Compound; Symmetry; System; Functional; Remark; Result
transition state for the gas-phase protolysis reaction SnCl₂ + PH₃ → Sn(PH₂)Cl + HCl; -; singlet-state reaction; ωB97X-D3(BJ); -; "bond-forming H···Cl distance 1.47 Å; forming-bond H-Cl Mayer BO 0.58"
cubic Pb; Fm3̄m; cleavage along the (110) plane, split where the atomic layer spacing is 1.77 Å; RPBE on rescaled r²SCAN geometries; not checked against measurements; "relaxed W_sep (1×1 cell, total for the two surfaces) 0.473 J m⁻²; unrelaxed cleavage energy (total for both faces) 0.623 J m⁻²; ideal cleavage strength (rigid separation, estimated at the opening where the r2SCAN stress peaks) 3.53 GPa"
monoclinic HfO2; P21/c; Ca on Hf's site next to Ti on Hf's site, charge -1, spin 1/2, about C1 symmetry, nucleus: O with 3 Hf at 2.05 to 2.13 Å, 2.73 Å from the atom with the most spin; r²SCAN on HSE06 geometries; this charge is never the stable one; site spin magnetisation (Voronoi-cell integration) 0.025 electrons
orthorhombic Pt1 Si1; Pnma; (001) surface, MnP-type structure, axes b < a < c, 17.9 Å slab, cut between atomic planes 0.98 Å apart, with Si outermost on both sides, reconstructed in a cell of 5.61 × 7.22 Å, on one of the slab's two faces, for the Pt atom 1.41 Å below the outermost atom; DFT (r2SCAN); in r2SCAN the structure is unstable, or nearly so, even before it's strained; "Bader effective charge Q -1.01 e; closest Pt-Si contact 2.401 Å"
wurtzite AlN; P63mc; Li on Al's site, charge 0, spin 1, about Cs symmetry, nucleus: N with 4 Al at 1.89 Å, 2.9 Å from the atom with the most spin, mean of 5 alike; r²SCAN on HSE06 geometries; -; "¹⁴N NQCC 0.22 MHz; site spin magnetisation (Voronoi-cell integration) 0.048 electrons"
cubic Al3 As4 In1; P4̄3m; Fe_In, alloy with an ordered atomic arrangement; DFT (r2SCAN); -; "unpaired electron count at charge 0 5; unpaired electron count at charge -1 4; local magnetic moment on the Fe atom in charge state 0, within its PAW sphere 3.64 μ_B; local magnetic moment on the Fe atom in charge state -1, within its PAW sphere 3.33 μ_B"
solid C6H14S2Te (SMILES CC(C)S[Te]SC(C)C); -; molecular crystal, SG P1̄, 2 f.u./primitive cell; rev-vdW-DF2; -; "dens. 1.873 g/cm^3; lowest zone-center optical phonon frequency 46 cm^-1"
hydroxylated α-cristobalite SiO₂(101) (single silanols, 4.9 OH/nm²); -; band of the antisymmetric Si-O stretch of O bonded to two Si and Y (one mode per cell) at the reacting site after the step Y-O-H* + HfCl4 → Y-O-HfCl3* + HCl (earlier: YCp3 binds at O-H and loses Cp as CpH, then H2O replaces the grafted group's Cp with OH, releasing CpH (twice)), 1.6 nm² per periodic cell; DFT (PBEsol); "not checked against measurements; another conformer than in r2SCAN+rVV10; one OH had gained or lost an atom beforehand, which the equation doesn't show; the product may have lower forms; rough, from few k-points"; total in-plane IR intensity per cell (both components added) 590 km/mol